Simulation summary

Task: estimate the r2SCAN result for Pd$_2$PtZn$_2$ in Cmmm.
Answer: reflectance (450 nm) 52 %, reflectance (550 nm) 57 %, reflectance (633 nm) 59 % and reflectance (650 nm) 59 %

Q: What does r2SCAN+U give for Mg$_{14}$ZnCoO$_{16}$ in Pmmm?
A: The gap slope with pressure is -8.6 meV/GPa, the theoretical gap slope with log volume is 1.46 eV, the log moment slope with log volume is 0.03 and the hydrostatic bulk modulus is 170 GPa.

Task: estimate the r2SCAN+rVV10 result for C20H19ClN2O in P1.
Answer: electron mass (along a) 3.4 m_e

Q: What does r2SCAN+rVV10 shifted to the HSE06 gap give for MgIn$_2$Po$_4$ in I-42m?
A: The theoretical onset above band gap is 0.07 eV, the onset of direct absorption at 10 per μm is 1.83 eV, the direct absorption at 589 nm is 23 per μm and the efficiency of an ideal solar cell 0.5 μm thick by direct absorption is 13.9 %.

Task: estimate the r2SCAN+rVV10 shifted to the HSE06 gap result for SrNpBr$_6$ in C2/m.
Answer: onset of direct absorption at 1 per μm 3.09 eV, theoretical onset above band gap 0.19 eV, onset of direct absorption at 10 per μm 3.63 eV, direct absorption at 589 nm 0.00 per μm and efficiency of an ideal solar cell 0.5 μm thick by direct absorption 3.0 %

Q: What does r2SCAN+rVV10 shifted to the HSE06 gap give for C11H8AgN5O3 in #2?
A: The onset of direct absorption at 1 per μm is 3.45 eV, the theoretical onset above band gap is 0.04 eV, the onset of direct absorption at 10 per μm is 4.18 eV, the direct absorption at 589 nm is 0.00 per μm and the efficiency of an ideal solar cell 0.5 μm thick by direct absorption is 1.3 %.

Task: estimate the r2SCAN+rVV10 shifted to the HSE06 gap result for Ba$_2$MgSb$_2$ in Cmc2$_1$.
Answer: theoretical onset above band gap 0.29 eV, onset of direct absorption at 10 per μm 2.14 eV, direct absorption at 589 nm 8.5 per μm and efficiency of an ideal solar cell 0.5 μm thick by direct absorption 23.3 %

Q: What does r2SCAN give for CoRh$_3$ in P6$_3$/mmc?
A: The states at the Fermi level is 0.78 per eV per atom.

Q: What does r2SCAN give for CaAg4ZnIn2 in R-3m?
A: The interband ε2 (3 eV) is 7.5 and the interband ε2 (5 eV) is 3.1.

Q: What does r2SCAN give for ScMgB$_4$ in P6/mmm?
A: The elastic constant (C11) is 493 GPa, the elastic constant (C12) is 42.5 GPa, the elastic constant (C13) is 35.0 GPa, the elastic constant (C33) is 346 GPa and the elastic constant (C44) is 84.9 GPa.

Q: What does r2SCAN give for HgPa$_2$F$_9$ in P6/mmm?
A: The mean Bader charge (Hg) is 0.07 e, the mean Bader charge (Pa) is 3.18 e and the mean Bader charge (F) is -0.71 e.

Q: What does r2SCAN+U give for SrBiMnFeO$_6$ in R3?
A: The magnetisation is 0.80 T.

Q: What does r2SCAN give for Eu$_2$OsH$_6$ in Fm-3m?
A: The distance to the next valence band of its spin is 0.00 eV and the distance to the valence top of the other spin is 2.38 eV.

Task: estimate the r2SCAN+rVV10 result for Y$_2$SiI$_2$ in P-3m1.
Answer: field gradient Vzz (Y) 0.166 ×10²¹ V/m², field gradient's asymmetry (Y) 0.00, field gradient Vzz (Si) -0.012 ×10²¹ V/m², field gradient's asymmetry (Si) 0.00, field gradient Vzz (I) 1.66 ×10²¹ V/m² and field gradient's asymmetry (I) 0.00

Q: What does r2SCAN+rVV10 give for C$_4$H$_2$N$_5$O$_6$Rb in Pc?
A: The electrons per atom (filled shells, N 2p) is 2.7, the band centre from the valence band top (filled shells, N 2p) is -5.07 eV, the electrons per atom (filled shells, H 1s) is 0.5 and the band centre from the valence band top (filled shells, H 1s) is -6.99 eV.

Q: What does r2SCAN give for Ba$_2$Pd$_7$In$_{12}$ in P-6?
A: The volume is 22.2 Å³/atom.

Q: What does r2SCAN+rVV10 give for C$_3$H$_6$MnN$_4$O$_4$ in Pca2$_1$?
A: The Neel temperature is 10 K, the mean field temperature is 19 K, the Curie Weiss temperature is -20 K, the magnon bandwidth is 2.0 meV and the fastest magnon speed is 1.5 km/s.

Task: estimate the r2SCAN result for LaRh$_4$Se$_8$ in R-3m.
Answer: colour CIELAB (L*) 72, colour CIELAB (a*) -2, colour CIELAB (b*) 1 and colour CIELAB (C*) 2

Task: estimate the r2SCAN result for Sm2Co17H3 in R-3m.
Answer: states at the Fermi level 0.74 per eV per atom

Q: What does r2SCAN+rVV10 give for ErAgTe$_2$ in P-42$_1$m?
A: The electron mass (in the ab plane) is 0.85 m_e and the electron mass (along c) is 0.26 m_e.

Task: estimate the HSE06 result for Eu$_3$(BO$_3$)$_2$F$_3$ in C2/c.
Answer: theoretical least direct gap 2.90 eV

Q: What does r2SCAN give for CeNa3F8 in Pm-3m?
A: The formation energy is -3.14 eV/atom.

Task: estimate the r2SCAN result for Ti$_4$Nb$_3$Al$_9$ in P4/mmm.
Answer: states at the Fermi level 0.60 per eV per atom

Q: What does r2SCAN give for HfZr$_2$Ni$_2$AuZn$_3$ in Amm2?
A: The reflectance (450 nm) is 56 %, the reflectance (550 nm) is 60 %, the reflectance (633 nm) is 59 % and the reflectance (650 nm) is 57 %.